Crystal	Symmetry	Functional	ΔH$_f$ [eV/atom]	experimental value
B$_6$GaTa$_2$Zr$_2$	R$\bar{3}$m	r2SCAN meta-GGA	-0.81	-
OTa$_3$	C2/m	r2SCAN meta-GGA	-0.97	-
BNb$_2$S MAX phase	-	r2SCAN meta-GGA	-1.02	-
CN$_2$Nb$_6$	P312	r2SCAN+rVV10	-0.96	-
Cr7C3	P63mc	r2SCAN meta-GGA	0.07	Cr7C3 (phase not stated): formation enthalpy -38.7 kcal/mol (298 K)
CoNiSi4	R-3m	r2SCAN meta-GGA	-0.42	-
Co$_3$V	Pm$\bar{3}$m	r2SCAN meta-GGA	-0.04	-
Co$_2$Si$_2$Y	I4/mmm	r2SCAN meta-GGA	-0.76	-
Nb2CS MAX phase	P63/mmc	r2SCAN meta-GGA	-0.94	-
AlC$_4$Ti$_2$W$_2$Zr	P6$_3$/mmc	r2SCAN meta-GGA	-0.61	-
HfN$_2$Pa$_2$Si	I$\bar{4}$m2	r2SCAN meta-GGA	-1.44	-
CaHfO3	R-3	r2SCAN meta-GGA	-3.62	CaHfO3 (Pnma): formation enthalpy -433 kcal/mol (298 K)
CuLaO$_3$	Pbcm	r2SCAN+U	-2.26	-
Nb2IrB2	Cmmm	DFT (PBEsol)	-0.72	-
C$_2$TiV	R$\bar{3}$m	r2SCAN meta-GGA	-0.77	-
Fe6Si2H	Fm-3m	r2SCAN meta-GGA	-0.15	-
YHf2Zr6Al3	P4mm	r2SCAN meta-GGA	-0.24	-
TiNi5Al2	Cmmm	r2SCAN meta-GGA	-0.47	-
Mo$_2$Ni$_3$P	P6$_3$/mmc	r2SCAN meta-GGA	-0.32	-
ScNbBC	Cmcm	r2SCAN meta-GGA	-0.69	-
Er$_4$Ga$_6$Ir$_7$	Im$\bar{3}$m	r2SCAN meta-GGA	-0.88	-
LaErIr2	P4/mmm	DFT (PBEsol)	-0.64	-
AlLu	Pm$\bar{3}$m	r2SCAN meta-GGA	-0.41	-
Al$_7$Nd$_3$Pt$_2$	R$\bar{3}$m	r2SCAN meta-GGA	-0.82	-